Calculated properties

ZrSiO4 with an amorphous structure, one Kr atom, most stable site in a single supercell, center 2.75 Å from the nearest unperturbed host atom, shortest guest–host distance d(Kr–O) = 2.93 Å, static by r2SCAN+rVV10 (remark: a learned potential made the glass) → Bader charge on Kr 0.01 e, maximum atomic displacement of the glass 0.19 Å, host strain energy 0.09 eV